Calculated properties

| Formula | Symmetry | Functional | Reflectance (450 nm) [%] | Reflectance (550 nm) [%] | Reflectance (633 nm) [%] | Reflectance (650 nm) [%] |
|---|---|---|---|---|---|---|
| orthorhombic PdAg2Zn3 | Cmmm, no. 65 | DFT-r2SCAN | 32 | 90 | 94 | 95 |
| rhombohedral Ba2Mg6AgGa | R-3m, no. 166 | DFT-r2SCAN | 64 | 66 | 63 | 63 |
| cubic NbWZn4 | F-43m, no. 216 | DFT-r2SCAN | 50 | 52 | 50 | 51 |
| monoclinic ZrPd8Cu2 | C2/m, no. 12 | DFT-r2SCAN | 56 | 61 | 65 | 65 |
| LaCuAuSn2 | P4/nmm | DFT-r2SCAN | 56 | 56 | 57 | 58 |
| β-MoGe2 | I4/mmm | DFT-r2SCAN | 61 | 56 | 57 | 58 |
| Mg3Pt2Cu | Cmmm | DFT-r2SCAN | 64 | 70 | 73 | 74 |
| Ti5BBi3 | P63/mcm | DFT-r2SCAN | 47 | 48 | 54 | 55 |
| orthorhombic Sc3Mg2Cu2 | Cmmm, no. 65 | DFT-r2SCAN | 53 | 57 | 58 | 59 |
| orthorhombic FeNi4Pt | Cmmm, no. 65 | DFT-r2SCAN | 65 | 67 | 67 | 67 |
| orthorhombic Ca3Ag4Sn4 | Immm, no. 71 | DFT-r2SCAN | 48 | 56 | 61 | 60 |
| monoclinic Y2RhGe | P21/m, no. 11 | DFT-r2SCAN | 42 | 51 | 53 | 53 |
| hexagonal Hf5Sn3Se | P63/mcm, no. 193 | DFT-r2SCAN | 46 | 48 | 48 | 48 |
| monoclinic La6Sb3As2P | C2/m, no. 12 | r²SCAN+rVV10 | 37 | 31 | 33 | 34 |
| tetragonal ZrPtCuSi2 | I-4m2, no. 119 | DFT-r2SCAN | 51 | 52 | 50 | 49 |
| rhombohedral Y3Rh8Sn | R3m, no. 160 | DFT-r2SCAN | 55 | 66 | 71 | 71 |
| orthorhombic LaNi6Sn6 | Immm, no. 71 | DFT-r2SCAN | 46 | 47 | 51 | 52 |
| Ag5PdSe5 | C2/m | DFT-r2SCAN | 38 | 42 | 44 | 46 |
| La2Mg4NiRu | Amm2 | DFT-r2SCAN | 57 | 56 | 57 | 57 |
| orthorhombic Ca2Ni3SnGe | Pmma, no. 51 | DFT-r2SCAN | 49 | 54 | 57 | 58 |
| orthorhombic Sr3Ca3Au4 | Amm2, no. 38 | DFT-r2SCAN | 62 | 68 | 69 | 69 |
| monoclinic Mg4Ag5Ga2 | C2/m, no. 12 | DFT-r2SCAN | 73 | 70 | 70 | 71 |
| tetragonal LaPdGa3 | I-4m2, no. 119 | DFT-r2SCAN | 53 | 51 | 52 | 52 |
| tetragonal Ba2Pd4Ga3Sn | P-4m2, no. 115 | DFT-r2SCAN | 48 | 69 | 70 | 70 |
| orthorhombic Ca2NiP | Amm2, no. 38 | DFT-r2SCAN | 31 | 44 | 42 | 43 |
| tetragonal PtCu6Zn | P4/mmm, no. 123 | DFT-r2SCAN | 57 | 67 | 72 | 73 |
| orthorhombic La4GaSiN | Cmcm, no. 63 | DFT-r2SCAN | 43 | 46 | 45 | 45 |
| CaMg3Zn3 | P63/m | DFT-r2SCAN | 76 | 78 | 78 | 78 |
| hexagonal Sc3CuGa5 | P-62m, no. 189 | DFT-r2SCAN | 53 | 53 | 54 | 54 |
| tetragonal Au6ZnIn | P4/mmm, no. 123 | DFT-r2SCAN | 55 | 64 | 71 | 72 |
| tetragonal Sr2Pt4Zn3Sb | P-4m2, no. 115 | DFT-r2SCAN | 52 | 60 | 61 | 62 |
| Zr3CoRu2 | P4/mmm | DFT-r2SCAN | 49 | 50 | 50 | 51 |